Calculated properties

Q: What does HSE12s give for a sheet of Te2As2S (R-3m) (2 layers)?
A: The m_e* is 0.09 m_e.

Q: What does r²SCAN+rVV10 give for FeNb6As2 (P-62m)?
A: The calculated VBM–CBM gap is 0.00 eV.

Task: estimate the PBEsol result for PdCs2Te2 (C2/m).
Answer: V/N 37.2 A^3/atom

Q: What does LDA give for a 2D sheet of ordered SnS0.5Se0.5 (Pmc21) (2-layer-thick film)?
A: The cleavage energy E_cl is 0.45 J m-2.

Task: estimate the PBEsol result for a (001)-oriented surface of MoNb2 (I4/mmm) (9.7 Å thick film).
Answer: calculated VBM–CBM gap 0.00 eV

Q: What does HSE06 give for the (11-20) surface of Mg4Au3Cu (R-3m) (9.1 Å film)?
A: The calculated VBM–CBM gap is 0.00 eV.

Q: What does PBEsol give for a neutral Rh vacancy in LiZrRhSn (F-43m) (32-atom cell)?
A: The net spin magnetic moment per cell is 0.969 Bohr magnetons and the maximum local spin moment is 0.059 Bohr magnetons.

Task: estimate the r2SCAN result for a neutral gallium vacancy (VGa) in BiGaCsH (P3m1) (supercell of 36 atoms).
Answer: average outward movement of the atoms coordinating the defect site -1.338 Å and maximum host-atom displacement Δr_max 1.895 Å

Task: estimate the optB86b-vdW result for orthorhombic Al6Mn.
Answer: density of states N(E) averaged over approximately E_F ± 0.4 eV 0.341 states/eV per atom

Q: What does r2SCAN give for ZnIn2Se4 (P-42m)?
A: The B_0 is 41 GPa.

Q: What does HSE06 give for a (110)-oriented surface of ordered Hf0.5Zr0.5Ga (I41md) (5.4 Å thick film)?
A: The vacuum work function is 4.80 eV.

Task: estimate the SOGGA result for a substitutional nickel impurity at the chromium site (Ni_Cr) (next to 2 Cr and 6 V) in Mn2Cr3V3 (Pmmm) (1 out of 12) (remark: doubtful: it includes the strain energy of another functional's geometry).
Answer: energy of substitution 0.47 eV

Q: What does r2SCAN give for ordered Hf0.5Zr0.5Ir2 (F-43m)?
A: The B_0 is 270 GPa.

Q: What does PBEsol give for a neutral zinc vacancy (VZn) in ZnMoZrHf (P4mm) (32-atom simulation cell, with respect to the elemental phases)?
A: The E_form is 1.77 eV.

Q: What does r2SCAN give for the (100) surface of SrCu3Ge2 (C2/m) (7.1 Å film)?
A: The vacuum work function is 3.71 eV.

Task: estimate the r²SCAN+D3(BJ)-ATM result for the (001) surface of KLiO (Cmce) (9.6 Å film).
Answer: E_vac − E_CBM 1.73 eV

Q: What does HSE06 give for a (11-20)-oriented surface of TlSmSe2 (R-3m) (4.2 Å thick film) (remark: doubtful: it includes the strain energy of another functional's geometry)?
A: The surface energy γ is 0.20 J m-2.

Task: estimate the rVV10 result for a 2D sheet of InGeTe3 (R-3) (2-layer-thick film).
Answer: cleavage energy E_cl 0.38 J m-2

Task: estimate the HSE06@PBE result for a substitutional molybdenum impurity at the tantalum site (MoTa) in TaLiO3 (Cmcm) (1 out of 6).
Answer: calculated energy of the lowest unoccupied state relative to the highest occupied state 2.962 eV, net spin magnetic moment per cell 1 Bohr magnetons and maximum local spin moment 0.787 Bohr magnetons

Task: estimate the MACE-MPA-0 (machine-learned potential) result for a (001)-oriented surface of La2Mg (Cmcm) (11.4 Å thick film) (remark: doubtful: the cells may differ in a second way, such as a distortion that only some of them made, so their differences needn't come from the stated change).
Answer: surface energy γ 0.64 J m-2

Q: What does B1WC give for AlTlLi2Se4 (C2)?
A: The calculated VBM–CBM gap is 2.51 eV.

Q: What does r2SCAN give for a (11-20)-oriented surface of NiPtRu2 (R3m) (4.0 Å thick film)?
A: The density of states N(E) averaged over approximately E_F ± 0.2 eV is 1.497 states/eV per atom.

Q: What does SOGGA give for neutral interstitial copper (Cu_i) in MnCsO6At (P312) (supercell of 27 atoms)?
A: The net spin magnetic moment per cell is 8 Bohr magnetons and the maximum local spin moment is 2.425 Bohr magnetons.

Task: estimate the PBEsol result for VZrS2Se2 (P-3m1).
Answer: density of states N(E) averaged over approximately E_F ± 0.4 eV 0.459 states/eV per atom, spin polarization P close to the Fermi level 55.26 % and maximum local spin moment 1.081 Bohr magnetons

Q: What does HSE06 give for a (100)-oriented surface of ScLiK2Cl6 (I4/m) (6.9 Å thick film)?
A: The average nearest-neighbor distance is 2.486 Å, the vertical distance between the film's topmost and bottommost nuclei is 6.201 Å and the min. internuclear distance is 2.185 Å.

Task: estimate the GAM result for a substitutional niobium impurity at the zirconium site (NbZr) in InTi2ZrB (P2/m) (1 out of 6).
Answer: energy of substitution 0.23 eV

Task: estimate the r²SCAN+rVV10 result for a (101)-oriented surface of RhFe2Zr3 (P4/mmm) (12.0 Å thick film).
Answer: magnetic moment 0.37 μB per atom

Task: estimate the PBEsol result for a (110)-oriented surface of RuV2Ta (F-43m) (4.3 Å thick film) (remark: doubtful).
Answer: density of states N(E) averaged over approximately E_F ± 0.2 eV 1.055 states/eV per atom

Task: estimate the r2SCAN result for RuCo4Ni3 (Pmmm).
Answer: density of states N(E) averaged over approximately E_F ± 0.4 eV 0.879 states/eV per atom, spin polarization P close to the Fermi level -53.44 % and maximum local spin moment 2.045 Bohr magnetons

Q: What does MS1 give for a neutral scandium vacancy (VSc) (site 2 of 2) in Sc2SbS (R3m) (28-atom simulation cell, with respect to the elemental phases) (remark: doubtful: it includes the strain energy of another functional's geometry)?
A: The E_form is 2.17 eV.

Task: estimate the PBEsol result for Mo2Ti3 (R-3m).
Answer: lowest zone-center optical phonon frequency (negative if imaginary) 152.6 cm-1

Task: estimate the LDA result for a 2D sheet of SnTi2ZrSe8 (P2/m) (1-layer slab).
Answer: calculated VBM–CBM gap 0.00 eV